Relaxed structures from a DFT study of a Ga dangling bond (backed by three N) near the interface of SiO2 on GaN(1-100)

They can include metastable forms and reference structures, such as a clean host or a free molecule. Learned potentials proposed many of the starting structures, and made any amorphous part.

A reaction's end (Ga80H5N80O70Si35, charge +1), relaxed in r2SCAN:
270
Lattice="12.7344 0 0 0 10.3688 0 -0.7418 0.9081 25.2844" pbc="T T T"
N 10.896 4.71 0.415
Ga 10.907 2.736 0.593
N 4.574 4.846 0.625
Ga 1.395 8.046 0.609
N 10.854 9.895 0.646
N 1.466 10.035 0.599
Ga 1.406 2.798 0.684
N 7.715 4.615 0.698
N 1.397 4.751 0.669
Ga 10.934 7.941 0.652
Ga 7.741 8.021 0.693
Ga 4.595 2.886 0.8
Ga 4.552 8.066 0.807
N 4.624 10.019 0.829
Ga 7.734 2.703 0.944
N 7.7 9.989 0.903
Ga 12.522 0.241 1.494
Ga 9.34 5.367 1.545
Ga 12.483 5.427 1.469
N 12.513 2.191 1.573
Ga 2.969 5.482 1.593
N 9.344 7.315 1.627
N 12.55 7.379 1.589
Ga 9.349 0.214 1.724
Ga 2.987 0.285 1.692
N 2.984 2.236 1.683
N 9.408 2.159 1.726
Ga 6.171 5.429 1.652
N 2.922 7.423 1.674
N 6.162 7.373 1.686
Ga 6.151 0.27 1.838
N 6.114 2.21 1.832
N 12.504 4.786 3.35
Ga 12.511 2.824 3.412
N 2.971 4.811 3.435
N 9.348 4.775 3.419
Ga 12.531 8.008 3.423
N 12.527 9.972 3.376
Ga 9.373 2.823 3.519
Ga 2.967 2.855 3.501
N 6.152 4.802 3.495
Ga 2.941 8.026 3.502
Ga 6.159 8.001 3.522
Ga 9.351 7.972 3.464
N 9.351 9.929 3.527
N 2.966 9.983 3.502
Ga 6.149 2.853 3.606
N 6.149 9.949 3.613
Ga 1.351 5.429 4.335
Ga 10.945 5.419 4.343
Ga 1.351 0.25 4.369
Ga 10.963 0.223 4.379
N 1.356 2.205 4.38
N 7.776 2.186 4.449
N 10.962 2.179 4.412
Ga 4.547 5.443 4.397
Ga 7.769 5.422 4.387
N 1.355 7.38 4.415
N 4.54 7.388 4.427
N 7.763 7.366 4.423
N 10.957 7.369 4.391
Ga 4.54 0.248 4.456
Ga 7.771 0.228 4.453
N 4.537 2.202 4.459
Ga 1.36 2.834 6.214
Ga 10.938 2.828 6.234
N 1.361 4.79 6.193
N 4.557 4.795 6.241
N 7.761 4.783 6.233
N 10.934 4.784 6.201
Ga 1.367 8.017 6.247
Ga 10.952 8.007 6.231
N 1.365 9.972 6.217
N 10.948 9.96 6.228
Ga 4.551 2.841 6.27
Ga 7.766 2.83 6.268
Ga 4.544 8.017 6.264
Ga 7.758 8.009 6.255
N 4.543 9.967 6.278
N 7.758 9.959 6.281
N 2.947 2.194 7.148
Ga 2.947 5.431 7.13
Ga 6.164 5.425 7.144
Ga 12.514 5.424 7.14
N 6.161 2.193 7.167
N 9.355 2.19 7.187
N 12.517 2.189 7.158
Ga 9.355 5.419 7.15
N -0.202 7.376 7.206
N 2.95 7.383 7.205
N 6.146 7.376 7.171
N 9.363 7.37 7.162
Ga -0.21 10.604 7.154
Ga 2.945 10.609 7.157
Ga 6.149 10.606 7.159
Ga 9.361 10.603 7.158
Ga -0.231 2.833 8.976
Ga 2.956 2.835 8.962
Ga 6.166 2.838 8.987
Ga 9.34 2.831 9.019
N -0.227 4.789 8.991
N 2.949 4.793 8.972
N 6.17 4.79 8.992
N 9.35 4.781 9
Ga -0.192 8.013 9.05
Ga 6.144 8.013 9.001
Ga 9.365 8.013 8.987
N -0.211 9.961 8.998
N 2.951 9.968 8.997
N 6.142 9.962 8.991
N 9.348 9.968 8.999
Ga 2.951 8.023 9.051
N 1.365 2.173 9.863
N 4.562 2.181 9.867
N 10.931 2.197 9.948
Ga 1.361 5.45 9.895
Ga 4.557 5.437 9.86
Ga 7.766 5.403 9.932
Ga 10.925 5.409 9.948
N 7.758 7.356 9.872
Ga 1.37 10.58 9.925
Ga 4.55 10.593 9.897
Ga 7.734 10.621 9.878
Ga 10.94 10.607 9.912
N 7.737 2.208 9.959
N 4.546 7.389 9.983
N 10.947 7.364 9.958
N 1.394 7.396 10.081
Ga 1.361 2.869 11.63
Ga 4.559 2.847 11.655
N 1.347 4.829 11.713
N 4.563 4.802 11.67
Ga 7.769 8.028 11.653
N 4.527 9.957 11.741
N 7.712 9.974 11.686
N 10.944 9.95 11.737
Ga 7.715 2.833 11.812
Ga 10.934 2.848 11.778
N 7.784 4.776 11.803
N 10.902 4.795 11.808
Ga 4.583 8.018 11.831
Ga 10.944 8.001 11.774
N 1.383 9.93 11.773
Ga 1.376 8.004 11.989
N 2.947 2.235 12.523
N -0.166 2.146 12.62
Ga 2.973 5.385 12.613
Ga 6.148 5.369 12.65
N 6.238 7.331 12.636
Ga 2.957 10.646 12.641
Ga 9.32 10.585 12.599
N 6.085 2.143 12.728
N 9.334 2.148 12.651
N 9.313 7.422 12.666
Ga -0.217 10.55 12.703
Ga 6.139 10.552 12.674
Ga -0.226 5.365 12.755
Ga 9.34 5.438 12.816
N -0.248 7.321 12.916
N 3.103 7.351 13.109
H 9.361 2.421 13.636
Si 2.894 2.877 14.166
O 5.96 4.417 14.192
O 2.903 4.465 14.151
O 6.024 9.538 14.208
O 9.144 9.783 14.2
H 2.833 10.391 14.178
Si 0.033 2.761 14.251
Si 5.752 2.84 14.333
O -0.178 4.345 14.263
Si 6.366 7.974 14.271
Si 9.215 8.188 14.268
O -0.188 9.614 14.281
Si 12.154 8.079 14.522
O 9.477 5.049 14.594
O 1.513 2.304 14.786
O 4.264 2.341 14.825
Si 3.62 7.362 14.823
O 7.819 7.62 14.91
O 5.202 7.106 15.012
O 10.608 7.775 14.953
O 11.655 1.919 15.062
H 3.353 9.724 15.076
O 6.666 2.148 15.434
O 3.64 8.932 15.659
O 0.173 7.39 15.769
O 2.822 6.446 15.853
Si 9.369 4.717 16.166
O 7.906 4.136 16.499
Si 11.374 2.296 16.608
O 10.395 3.548 16.605
Si 7.282 2.701 16.82
O 8.264 1.479 17.128
O 0.051 2.72 17.263
O 9.618 5.885 17.251
O 10.79 1.038 17.43
Si 0.09 7.609 17.388
Si 3.912 9.194 17.376
Si 2.781 6.408 17.491
O 0.39 9.193 17.575
O 2.779 10.309 17.603
O 3.683 7.702 17.902
O 1.259 6.634 17.96
O 5.299 9.672 18.03
O 6.305 2.948 18.064
Si 9.364 1.082 18.204
O 3.426 5.101 18.162
O 11.481 7.306 18.199
Si 1.426 10.014 18.485
Si 10.119 6.543 18.635
Si 0.431 2.531 18.821
O 9.024 10.028 18.806
O 0.838 0.993 19.086
O 1.641 3.498 19.133
O 8.937 7.515 19.144
O 9.399 2.248 19.329
O 4.151 2.792 19.357
Si 3.116 4.021 19.353
Si 5.744 2.578 19.523
O 1.888 9.017 19.637
O 11.934 2.952 19.749
Si 5.657 9.874 19.65
O 6.068 1.042 19.871
O 10.447 5.605 19.935
Si 8.566 8.904 19.855
O 6.948 8.985 20.066
Si 10.586 2.399 20.429
O 4.321 9.574 20.531
O 6.373 3.461 20.726
O 3.179 4.668 20.817
Si 2.925 8.776 20.838
O 10.896 0.91 20.941
O 3.313 7.229 20.857
O 8.175 5.347 21.154
O 5.5 5.873 21.223
O 9.431 9.099 21.222
Si 9.774 5.088 21.331
O 10.087 3.502 21.489
Si 6.698 4.819 21.542
Si 3.9 5.907 21.523
O 12.065 8.989 21.77
Si 10.721 9.917 21.797
O 2.058 9.141 22.131
O 10.362 5.773 22.708
Si 0.582 9.29 22.795
O 3.481 5.831 23.093
O 0.324 10.879 23.108
O 6.696 4.686 23.161
O 10.54 10.438 23.307
O 2.636 0.89 23.843
O 8.217 11.05 23.822
O 8.275 6.604 23.939
O 5.433 11.08 23.886
Si 9.882 6.473 24.103
O 5.634 6.828 24.129
O 0.555 8.429 24.155
Si 9.75 1.044 24.287
Si 1.102 1.292 24.26
Si 6.902 5.859 24.252
O 10.096 2.609 24.363
O 0.793 2.856 24.364
Si 4.042 6.64 24.367
O 10.441 7.937 24.366
Si 6.866 1.178 24.545
Si 4.035 1.308 24.501
O 4.077 2.905 24.541
O 3.482 8.122 24.516
H 7.053 8.731 24.47
O 6.959 2.752 24.662
H 0.686 5.998 24.987

A reaction's end (Ga80H5N80O70Si35, charge +1), relaxed in r2SCAN:
270
Lattice="12.7344 0 0 0 10.3688 0 -0.7418 0.9081 25.2844" pbc="T T T"
N 10.898 4.711 0.415
Ga 10.905 2.737 0.593
N 4.578 4.835 0.629
Ga 10.934 7.94 0.646
Ga 1.395 8.042 0.607
N 10.856 9.895 0.632
N 1.465 10.032 0.598
Ga 1.406 2.795 0.683
N 7.72 4.613 0.699
N 1.398 4.748 0.669
Ga 7.74 8.014 0.693
Ga 4.596 2.879 0.802
Ga 4.552 8.056 0.797
N 4.624 10.011 0.827
Ga 7.734 2.699 0.944
N 7.7 9.982 0.904
Ga 12.521 0.239 1.49
Ga 9.342 5.366 1.546
Ga 12.485 5.426 1.47
N 12.511 2.189 1.571
Ga 2.971 5.478 1.593
N 9.346 7.314 1.626
N 12.549 7.378 1.587
Ga 9.35 0.211 1.718
Ga 2.988 0.28 1.691
N 2.982 2.231 1.683
N 9.407 2.157 1.727
Ga 6.173 5.424 1.653
N 2.923 7.42 1.672
N 6.16 7.367 1.684
Ga 6.15 0.264 1.836
N 6.114 2.204 1.835
Ga 12.508 2.823 3.411
N 2.969 4.809 3.436
N 9.345 4.775 3.421
N 12.502 4.786 3.35
Ga 12.529 8.008 3.421
N 12.524 9.972 3.372
Ga 9.368 2.822 3.52
Ga 2.965 2.854 3.5
N 6.15 4.8 3.497
Ga 2.94 8.024 3.499
Ga 6.156 7.998 3.52
Ga 9.348 7.971 3.463
N 9.349 9.929 3.524
N 2.963 9.981 3.501
Ga 6.146 2.851 3.607
N 6.145 9.947 3.612
Ga 1.349 5.429 4.335
Ga 10.942 5.42 4.343
Ga 1.349 0.25 4.366
Ga 10.96 0.224 4.376
N 1.354 2.205 4.38
N 10.959 2.18 4.412
Ga 4.544 5.442 4.4
Ga 7.765 5.422 4.391
N 1.353 7.38 4.414
N 4.537 7.387 4.428
N 7.76 7.366 4.423
N 10.955 7.369 4.39
Ga 4.537 0.247 4.456
Ga 7.766 0.227 4.451
N 4.534 2.201 4.462
N 7.771 2.186 4.453
Ga 1.356 2.837 6.212
Ga 10.933 2.831 6.232
N 1.358 4.793 6.194
N 4.552 4.796 6.245
N 7.752 4.785 6.239
N 10.928 4.787 6.203
Ga 1.364 8.019 6.245
Ga 10.947 8.01 6.229
N 1.361 9.975 6.214
N 10.942 9.963 6.225
Ga 4.545 2.843 6.272
Ga 7.756 2.832 6.271
Ga 4.54 8.018 6.264
Ga 7.75 8.01 6.256
N 4.538 9.968 6.278
N 7.749 9.961 6.28
Ga 2.944 5.435 7.135
Ga 12.51 5.429 7.139
N 2.942 2.197 7.152
N 6.152 2.197 7.177
N 9.348 2.192 7.186
N 12.513 2.193 7.157
Ga 6.156 5.428 7.156
Ga 9.347 5.422 7.15
N -0.206 7.38 7.205
N 2.945 7.386 7.206
N 6.14 7.378 7.175
N 9.358 7.373 7.159
Ga 2.94 10.611 7.158
Ga 6.141 10.607 7.163
Ga 9.354 10.605 7.153
Ga 12.52 10.606 7.15
Ga -0.235 2.841 8.97
Ga 2.949 2.842 8.963
Ga 6.15 2.842 8.999
Ga 9.325 2.836 9.014
N -0.231 4.796 8.991
N 2.944 4.798 8.979
N 6.156 4.795 9.009
N 9.339 4.785 9.003
Ga -0.193 8.021 9.049
Ga 6.133 8.017 9.007
Ga 9.356 8.018 8.983
N -0.216 9.969 8.992
N 2.945 9.974 8.996
N 6.129 9.968 8.994
N 9.338 9.973 8.993
Ga 2.948 8.028 9.053
N 1.357 2.183 9.867
N 4.544 2.188 9.888
N 10.922 2.2 9.936
Ga 4.544 5.443 9.885
Ga 7.758 5.409 9.943
Ga 10.917 5.42 9.938
Ga 1.358 5.465 9.896
N 7.754 7.361 9.869
Ga 1.367 10.585 9.928
Ga 4.536 10.595 9.912
Ga 7.724 10.625 9.876
Ga 10.931 10.608 9.899
N 7.726 2.213 9.963
N 4.537 7.393 9.991
N 10.941 7.371 9.953
N 1.389 7.406 10.082
Ga 1.361 2.897 11.619
Ga 7.762 8.035 11.65
Ga 4.534 2.849 11.676
Ga 10.903 2.859 11.745
N 1.345 4.849 11.72
N 4.537 4.804 11.706
N 4.511 9.969 11.746
N 7.705 9.983 11.681
N 10.928 9.959 11.724
Ga 7.694 2.838 11.816
N 7.776 4.78 11.82
N 10.897 4.801 11.8
Ga 4.566 8.029 11.847
Ga 10.936 8.01 11.768
N 1.373 9.941 11.761
Ga 1.398 8.018 12.002
N -0.172 2.145 12.608
N 2.899 2.233 12.564
N 9.324 2.153 12.646
N 6.238 7.34 12.621
Ga 9.306 10.586 12.595
N 6.063 2.145 12.745
Ga -0.234 5.403 12.727
Ga 2.962 5.439 12.658
Ga 6.135 5.385 12.668
N 9.311 7.424 12.663
Ga -0.223 10.525 12.678
Ga 6.123 10.546 12.676
Ga 2.94 10.599 12.73
Ga 9.339 5.444 12.826
N -0.256 7.344 12.912
N 3.087 7.381 13.115
H 9.35 2.434 13.629
Si -0.1 2.795 14.182
Si 2.921 2.901 14.155
O 5.968 4.418 14.208
O 2.782 4.465 14.172
O 6.086 9.545 14.205
O 9.153 9.786 14.198
H 2.834 10.324 14.22
Si 5.758 2.844 14.35
O -0.19 4.366 14.25
Si 6.365 7.971 14.268
Si 9.209 8.19 14.267
O -0.233 9.639 14.282
Si 12.142 8.093 14.522
O 9.584 5.014 14.595
O 1.46 2.326 14.894
O 4.252 2.389 14.868
Si 3.623 7.496 14.893
O 7.824 7.598 14.899
O 5.199 7.087 14.96
O 10.599 7.772 14.955
O 11.609 1.931 15.057
O 6.649 2.134 15.454
O 3.672 8.936 15.683
O 2.839 6.457 15.845
O 0.165 7.4 15.76
H 1.314 2.318 15.891
Si 9.46 4.712 16.173
O 8.019 4.064 16.451
Si 11.411 2.279 16.63
O 10.565 3.619 16.686
Si 7.33 2.673 16.812
O 8.317 1.444 17.078
O 0.211 2.523 17.17
O 9.614 5.893 17.257
Si 3.905 9.175 17.291
Si 0.097 7.602 17.382
O 10.823 1.04 17.456
Si 2.785 6.428 17.479
O 0.41 9.181 17.582
O 2.797 10.307 17.67
O 1.241 6.593 17.935
O 3.637 7.717 17.962
O 5.298 9.638 17.993
O 6.405 2.961 18.084
O 3.421 5.1 18.136
Si 9.371 1.049 18.198
O 11.477 7.319 18.19
Si 1.459 9.956 18.521
Si 10.129 6.548 18.641
Si 0.496 2.447 18.802
O 9.037 9.986 18.767
O 1.683 3.442 19.083
O 0.857 0.93 19.156
O 8.937 7.492 19.173
O 9.38 2.206 19.332
O 4.206 2.823 19.324
Si 3.143 4.025 19.326
Si 5.788 2.562 19.516
O 11.914 2.929 19.565
Si 5.64 9.848 19.598
O 1.854 8.937 19.675
O 6.07 1.015 19.826
Si 8.559 8.896 19.848
O 10.476 5.605 19.933
O 6.944 8.978 20.047
Si 10.618 2.385 20.372
O 4.313 9.57 20.506
O 6.411 3.402 20.754
O 3.159 4.662 20.797
Si 2.938 8.754 20.846
O 10.97 0.91 20.896
O 3.358 7.219 20.912
O 8.205 5.29 21.153
O 5.512 5.805 21.218
O 9.437 9.135 21.202
Si 9.809 5.072 21.325
O 10.182 3.493 21.45
Si 6.724 4.773 21.55
Si 3.915 5.868 21.531
O 12.072 8.984 21.771
Si 10.743 9.931 21.773
O 2.076 9.14 22.143
O 10.372 5.758 22.712
Si 0.595 9.284 22.792
O 3.501 5.776 23.103
O 0.328 10.872 23.107
O 6.724 4.671 23.17
O 10.54 10.474 23.272
O 2.636 0.89 23.843
O 8.215 11.042 23.821
O 8.281 6.605 23.934
O 5.432 11.071 23.885
Si 9.887 6.472 24.1
O 5.637 6.813 24.122
O 0.557 8.423 24.154
Si 9.746 1.05 24.275
Si 1.101 1.289 24.259
Si 6.911 5.853 24.252
O 10.08 2.618 24.358
O 0.789 2.852 24.363
Si 4.046 6.616 24.365
O 10.443 7.939 24.357
Si 6.864 1.168 24.544
Si 4.036 1.303 24.501
O 4.081 2.899 24.543
O 3.481 8.096 24.512
H 7.046 8.723 24.47
O 6.955 2.741 24.666
H 0.688 5.997 24.988

A reaction's end (Ga80H5N80O70Si35, charge +1), relaxed in r2SCAN:
270
Lattice="12.7344 0 0 0 10.3688 0 -0.7418 0.9081 25.2844" pbc="T T T"
N 10.898 4.704 0.416
Ga 10.909 2.731 0.593
N 4.576 4.84 0.626
Ga 10.937 7.936 0.649
Ga 1.398 8.041 0.601
N 10.857 9.889 0.644
N 1.467 10.03 0.599
Ga 1.409 2.793 0.683
N 7.717 4.611 0.7
N 1.4 4.746 0.669
Ga 7.743 8.016 0.693
Ga 4.597 2.882 0.8
Ga 4.554 8.061 0.806
N 4.626 10.014 0.831
Ga 7.736 2.699 0.945
N 7.702 9.984 0.906
Ga 12.525 0.236 1.491
Ga 9.342 5.362 1.543
Ga 12.486 5.423 1.467
N 12.516 2.186 1.575
Ga 2.972 5.479 1.592
N 9.347 7.31 1.629
N 12.554 7.375 1.588
Ga 9.352 0.21 1.721
Ga 2.989 0.28 1.691
N 2.986 2.231 1.685
N 9.41 2.154 1.728
Ga 6.173 5.425 1.65
N 2.924 7.42 1.675
N 6.164 7.368 1.688
Ga 6.152 0.266 1.838
N 6.115 2.205 1.835
Ga 12.514 2.821 3.412
N 2.974 4.808 3.437
N 9.351 4.772 3.421
N 12.508 4.784 3.351
Ga 12.535 8.005 3.421
N 12.531 9.969 3.377
Ga 9.376 2.82 3.519
Ga 2.97 2.853 3.501
N 6.155 4.8 3.497
Ga 2.944 8.023 3.501
Ga 6.162 7.997 3.522
Ga 9.354 7.968 3.463
N 9.355 9.926 3.529
N 2.969 9.98 3.504
Ga 6.152 2.851 3.606
N 6.152 9.946 3.616
Ga 1.354 5.427 4.335
Ga 10.949 5.417 4.343
Ga 1.355 0.248 4.368
Ga 10.966 0.221 4.377
N 1.36 2.203 4.384
N 10.966 2.177 4.415
Ga 4.55 5.441 4.398
Ga 7.772 5.42 4.388
N 1.358 7.378 4.418
N 4.542 7.386 4.43
N 7.766 7.364 4.425
N 10.961 7.366 4.392
Ga 4.542 0.246 4.457
Ga 7.774 0.226 4.452
N 4.54 2.2 4.463
N 7.778 2.184 4.452
Ga 1.364 2.835 6.215
Ga 10.943 2.828 6.234
N 1.366 4.79 6.197
N 4.561 4.795 6.245
N 7.764 4.783 6.237
N 10.939 4.784 6.204
Ga 1.372 8.016 6.248
Ga 10.956 8.005 6.23
N 1.37 9.972 6.221
N 10.952 9.96 6.229
Ga 4.555 2.842 6.272
Ga 7.77 2.83 6.269
Ga 4.549 8.016 6.265
Ga 7.761 8.007 6.256
N 4.547 9.966 6.283
N 7.761 9.959 6.283
Ga 2.952 5.432 7.134
Ga 6.168 5.426 7.149
Ga 12.519 5.425 7.142
N 2.952 2.194 7.155
N 6.164 2.193 7.173
N 9.359 2.19 7.189
N 12.522 2.189 7.162
Ga 9.359 5.419 7.152
N -0.197 7.376 7.21
N 2.954 7.385 7.211
N 6.15 7.376 7.175
N 9.368 7.37 7.163
Ga -0.207 10.604 7.151
Ga 2.95 10.61 7.159
Ga 6.154 10.606 7.158
Ga 9.366 10.603 7.156
Ga -0.228 2.837 8.977
Ga 2.961 2.841 8.966
Ga 6.172 2.842 8.991
Ga 9.344 2.834 9.019
N -0.219 4.792 8.996
N 2.955 4.796 8.979
N 6.171 4.793 9
N 9.354 4.783 9.004
Ga 6.15 8.01 9.005
Ga 9.371 8.013 8.986
N -0.21 9.961 8.998
N 2.958 9.971 9.008
N 6.149 9.962 8.995
N 9.354 9.969 8.998
Ga -0.186 8.01 9.053
Ga 2.957 8.022 9.057
N 1.37 2.177 9.871
N 4.566 2.183 9.879
N 10.935 2.199 9.949
Ga 4.561 5.442 9.872
Ga 7.771 5.405 9.939
Ga 1.369 5.456 9.905
N 7.766 7.357 9.871
Ga 1.363 10.585 9.91
Ga 4.565 10.596 9.889
Ga 7.744 10.626 9.877
Ga 10.941 10.61 9.911
N 7.742 2.211 9.962
Ga 10.93 5.412 9.951
N 4.552 7.395 9.992
N 10.952 7.365 9.959
N 1.401 7.403 10.09
Ga 1.354 2.89 11.633
Ga 4.577 2.866 11.663
N 1.36 4.839 11.725
N 4.562 4.81 11.686
Ga 7.778 8.029 11.652
N 10.948 9.95 11.734
N 7.721 9.976 11.68
Ga 7.722 2.838 11.817
Ga 10.934 2.854 11.778
N 7.787 4.778 11.811
N 10.909 4.798 11.81
Ga 10.953 7.998 11.776
N 1.381 9.928 11.783
N 4.539 9.952 11.763
Ga 4.583 7.998 11.853
Ga 1.401 7.987 12.012
N 2.949 2.231 12.529
Ga 2.959 10.692 12.481
N -0.164 2.148 12.618
Ga 2.982 5.414 12.65
N 6.253 7.335 12.63
Ga 9.324 10.587 12.598
N 6.091 2.14 12.731
N 9.339 2.149 12.653
Ga 6.153 5.375 12.67
N 9.323 7.426 12.665
Ga -0.233 10.555 12.706
Ga 6.168 10.553 12.69
Ga -0.222 5.369 12.765
Ga 9.346 5.444 12.82
N -0.242 7.324 12.916
N 3.103 7.373 13.116
H 9.369 2.421 13.638
Si 2.893 2.876 14.181
O 5.951 4.402 14.196
O 2.891 4.453 14.159
O 6.069 9.54 14.206
O 9.151 9.789 14.197
Si 0.03 2.755 14.253
Si 5.752 2.827 14.341
O -0.163 4.339 14.266
Si 6.377 7.969 14.277
Si 9.223 8.193 14.269
O -0.152 9.615 14.277
H 2.348 10.558 14.272
Si 12.17 8.081 14.527
H 2.978 10.158 14.497
O 9.503 5.054 14.592
O 1.512 2.272 14.775
O 4.258 2.31 14.813
Si 3.636 7.449 14.89
O 7.835 7.612 14.907
O 10.62 7.793 14.95
O 5.217 7.08 14.976
O 11.65 1.911 15.055
O 6.653 2.134 15.447
O 3.662 8.935 15.629
O 2.845 6.436 15.849
O 0.179 7.376 15.763
Si 9.377 4.714 16.162
O 7.911 4.127 16.463
Si 11.376 2.289 16.607
O 10.402 3.544 16.6
Si 7.287 2.7 16.822
O 8.273 1.481 17.121
O 0.058 2.71 17.247
O 9.611 5.877 17.253
Si 3.895 9.188 17.267
O 10.792 1.031 17.424
Si 0.098 7.595 17.387
Si 2.791 6.419 17.488
O 0.389 9.179 17.562
O 2.774 10.308 17.598
O 1.255 6.606 17.95
O 3.65 7.725 17.92
O 5.282 9.664 17.971
O 6.33 2.971 18.074
Si 9.366 1.076 18.2
O 3.434 5.109 18.165
O 11.481 7.292 18.189
Si 1.433 10 18.469
Si 10.12 6.538 18.635
Si 0.441 2.516 18.809
O 9.027 10.02 18.793
O 0.829 0.978 19.072
O 1.648 3.485 19.115
O 8.939 7.509 19.144
O 9.403 2.24 19.325
O 4.159 2.799 19.347
Si 3.118 4.023 19.344
Si 5.746 2.567 19.518
O 1.851 9.002 19.64
Si 5.632 9.858 19.583
O 11.939 2.944 19.731
O 6.058 1.024 19.829
Si 8.552 8.901 19.841
O 10.445 5.598 19.935
O 6.932 8.978 20.022
Si 10.596 2.392 20.42
O 4.309 9.565 20.49
O 6.373 3.432 20.741
O 3.167 4.659 20.816
Si 2.918 8.77 20.814
O 10.903 0.905 20.937
O 3.31 7.223 20.865
O 8.173 5.326 21.156
O 5.495 5.85 21.222
O 9.416 9.104 21.213
Si 9.773 5.076 21.327
O 10.099 3.492 21.485
Si 6.694 4.799 21.542
Si 3.894 5.896 21.519
O 12.058 8.981 21.77
Si 10.715 9.91 21.787
O 2.062 9.139 22.122
O 10.358 5.763 22.708
Si 0.586 9.284 22.783
O 3.484 5.819 23.094
O 0.324 10.872 23.107
O 6.697 4.679 23.166
O 10.536 10.432 23.301
O 2.637 0.884 23.845
O 8.217 11.044 23.825
O 8.275 6.602 23.944
O 5.434 11.073 23.89
Si 9.882 6.467 24.1
O 5.635 6.825 24.134
O 0.559 8.426 24.149
Si 9.752 1.038 24.282
Si 1.102 1.286 24.257
Si 6.902 5.854 24.251
O 10.098 2.603 24.364
O 0.794 2.849 24.365
Si 4.042 6.633 24.363
O 10.445 7.928 24.366
Si 6.867 1.172 24.546
Si 4.036 1.302 24.501
O 4.079 2.898 24.543
O 3.48 8.114 24.519
H 7.054 8.726 24.471
O 6.96 2.745 24.665
H 0.69 5.993 24.987
